Computed values

| Crystal | Space group | Functional | Result |
|---|---|---|---|
| Lu2Cu2O5 | Pna21 | r2SCAN shifted to the HSE06 gap | n∞ 2.01; optical permittivity ε_opt 4.05; index of refraction at 589 nm 2.07; long-wavelength birefringence 0.088; birefringence at 589 nm 0.107; Abbe value 25 |
| CePtSb | F-43m | r2SCAN+rVV10 shifted to the HSE06 gap | n∞ 4.16; optical permittivity ε_opt 17.3; index of refraction at 589 nm 4.89; energy at which direct absorption first reaches 1 per micrometre 1.03 eV; theoretical absorption onset relative to the band gap 0.14 eV; energy at which direct absorption first reaches 10 per micrometre 1.10 eV |
| NaSr2BiO | P4/mmm | r2SCAN shifted to the HSE06 gap+SOC | n∞ 2.91; optical permittivity ε_opt 8.48; index of refraction at 589 nm 3.01; long-wavelength birefringence 0.403; birefringence at 589 nm 0.191; energy at which direct absorption first reaches 1 per micrometre 0.58 eV |
| KHgPdF6 | C2 | r2SCAN shifted to the HSE06 gap | n∞ 1.59; optical permittivity ε_opt 2.52; index of refraction at 589 nm 1.62; long-wavelength birefringence 0.102; birefringence at 589 nm 0.114; Abbe value 27 |